DFT results

## Mg$_3$AsN [P6$_3$/mmc]
HSE06 results
calculated energy gap: 1.92 eV

## CsSiB$_2$ [I4/mmm]
HSE06 results
calculated energy gap: 0.70 eV